DFT results

compound, space group, case, theory, result
Mo, #229, "ordered alloy formed by replacing 1 out of every 16 Mo atoms with Sb, Mo15Sb (Pm-3m), neutral cell", r2SCAN, average lattice constant a (per host unit cell) 3.167 Å
Ru, #194, "ordered alloy formed by replacing 1 out of every 16 Ru atoms with W, charge-neutral Ru15W cell with P-6m2 symmetry", PBEsol, average lattice constant a (per host unit cell) 2.699 Å; mean c lattice constant per host cell 4.268 Å